Ca4Pd2PtAg [R-3m] was studied in r2SCAN, where its ρ × λ (worst axis) equals 22.0 ×10⁻¹⁶ Ω m².
Within r2SCAN, SrRu₂Ge₂B [P4/mmm, no. 123] is found to have a ρ × λ (worst axis) of 19.8 ×10⁻¹⁶ Ω m².
Ir2CuZn [C2/m] was studied in r2SCAN, where its ρ × λ (worst axis) equals 12.1 ×10⁻¹⁶ Ω m².
BaMgAg₂Ga [Imm2, no. 44] was studied in r2SCAN, where its ρ × λ (worst axis) equals 24.6 ×10⁻¹⁶ Ω m².
Within r2SCAN, La₈Co₄Au [C2/m, no. 12] is found to have a ρ × λ (worst axis) of 39.0 ×10⁻¹⁶ Ω m².
palladinite (PdO) was studied in r2SCAN, where its ρ × λ (worst axis) equals 88.3 ×10⁻¹⁶ Ω m².
Within r2SCAN, Ti2FeAs [P21/m] is found to have a ρ × λ (worst axis) of 26.8 ×10⁻¹⁶ Ω m².
Within r2SCAN, Mn₃CuAl₄ [P4/mmm, no. 123] is found to have a ρ × λ (worst axis) of 19.6 ×10⁻¹⁶ Ω m².
Within r2SCAN, Cu₅Au₄Zn₂ [P2/m, no. 10] is found to have a ρ × λ (worst axis) of 12.7 ×10⁻¹⁶ Ω m².
Sn2SbTe4 [Cmmm] was studied in r2SCAN+rVV10, where its ρ × λ (worst axis) equals 32.2 ×10⁻¹⁶ Ω m².
Zr₃Ni₂Zn₉ [Immm, no. 71] was studied in r2SCAN, where its ρ × λ (worst axis) equals 34.1 ×10⁻¹⁶ Ω m².
Sc₂ZrSb₃ [I4/mmm, no. 139] was studied in r2SCAN+rVV10, where its ρ × λ (worst axis) equals 22.6 ×10⁻¹⁶ Ω m².
Within r2SCAN+rVV10, Ba₂CuZrSe₅ [Cmc2₁, no. 36] is found to have a ρ × λ (worst axis) of 269 ×10⁻¹⁶ Ω m².
Mg₆Rh₅Au [Cmmm, no. 65] was studied in r2SCAN, where its ρ × λ (worst axis) equals 13.0 ×10⁻¹⁶ Ω m².
Within r2SCAN, CaNiRhP₂ [I4/mmm, no. 139] is found to have a ρ × λ (worst axis) of 134 ×10⁻¹⁶ Ω m².
Sc₂PdPtGa₄ [Amm2, no. 38] was studied in r2SCAN, where its ρ × λ (worst axis) equals 19.7 ×10⁻¹⁶ Ω m².